First-principles data

With r2SCAN ΔSCF, we obtain for an In atom (neighbours O at 2.12, 2.19, 2.21, 2.24 and 2.30 Å; H at 1.83 Å; nearest metal Ga at 3.14 Å; 1.83 Å from the defect) at interstitial H (charge -1; as H on metal; nearest metals In at 1.8 Å, In at 2.1 Å, Zn at 2.5 Å, Ga at 2.5 Å and Zn at 3.2 Å) in amorphous In-Ga-Zn oxide (In:Ga:Zn = 4:2:3) (remark: not checked against measurements; a learned potential made the glass; usually not the lowest form at this charge; without the cell's charged background, about 0.2 eV higher per unit of positive charge) a core-level In 3d binding-energy shift (relative to its element's mean in the defect-free film) of -0.26 eV.

With LAK on r2SCAN geometries, we obtain for hexagonal SiC (4H, P6₃mc) with 3.0×10²¹ Bi atoms/cm³ occupying 6.25% of the Si positions (periodic array of neutral dopants, site beside 4 C (quasi-cubic), at the undoped r2SCAN lattice, site symmetry 3m, no spin-orbit coupling) (remark: not checked against measurements; another form is close in energy, and other methods may prefer it; its carriers are neither clearly free nor bound) a shift on doping of the lowest level into which the valence band edge splits of -0.485 eV, a spectral weight of the lowest level into which the valence band edge splits of 9 %, a shift on doping of the second-lowest level into which the valence band edge splits of 0.000 eV and a spectral weight of the second-lowest level into which the valence band edge splits of 82 %.

With scalar-relativistic Hartree-Fock, we obtain for an isolated system of one neutral boron atom and one neutral germanium atom (lowest electronic state found, relative to the separate atoms) (remark: not checked against measurements) an interaction energy (1.4 Å apart) of 4.424 eV, an interaction energy (1.5 Å apart) of 1.609 eV and an interaction energy (1.6 Å apart) of -0.168 eV.

Calculations on a gain peak (mostly the bend of OH bonded to two Hf and Mo; the higher in wavenumber of 2 such) in the infrared difference spectrum (after less before, reacting groups only, field normal to the surface, 20 cm-1 line width) of the step Mo(CO)6 → Mo(CO)5* + CO on hydroxylated monoclinic HfO2(-111), with 2.3 terminal OH and 2.3 bridging OH per nm² (1.3 nm² cell) with r2SCAN+rVV10 (remark: not checked against measurements; the product may have lower forms) yield an infrared intensity gained (per cell, as that of one line of the same height) of 15 km/mol.

With HSE06 hybrid DFT, we obtain for wurtzite GaN doped with 41.7% Sc on the cation sites, with the dopants aligned in continuous columns along the c axis (stress-free, Ga28Sc20N48 cell) (remark: the same calculation in r2SCAN+rVV10 missed its lab check) an optical permittivity perpendicular to c of 5.41 and an optical permittivity along c of 5.51.

With r2SCAN meta-GGA, we obtain for a Zn atom (bonded to 5 O at 1.95 to 2.42 Å) in InGaZnO4 in the amorphous phase (defect-free, quenched sample 8) (remark: such values missed their lab check; a learned potential made the glass) a quadrupole coupling C_Q of ⁶⁷Zn of 30.7 MHz and a field-gradient asymmetry η of 0.53.

Calculations on an isolated pair of neutral Ba and Ta atoms (lowest electronic state found, relative to the separate atoms) with scalar-relativistic Hartree-Fock (remark: not checked against measurements; lacks spin-orbit coupling, which matters here) yield an interaction energy (1.2 Å apart) of 143.2 eV, an interaction energy (1.3 Å apart) of 97.23 eV, an interaction energy (1.4 Å apart) of 65.90 eV, an interaction energy (1.5 Å apart) of 45.11 eV, an interaction energy (1.6 Å apart) of 30.71 eV and an interaction energy (1.8 Å apart) of 14.14 eV.

Calculations on oxygen at the coincidence-lattice interface between Ru(0001) and the N-terminated (0001) face of WC-type TaN (one solute atom per 1.01 nm², matched at 16:13 surface cells, rotated by 13.9°, TaN strained by 2.2% and 2.2%) with r2SCAN meta-GGA (remark: this method missed its lab check; an idealized interface, with no sites tried inside the TaN; the fracture surfaces are metastable) yield a Rice-Wang change in the work of separation per solute atom (negative if embrittling) (solute on the TaN fracture surface) of -2.74 eV and a change in the work of separation per area (solute on the TaN fracture surface) of -0.43 J/m².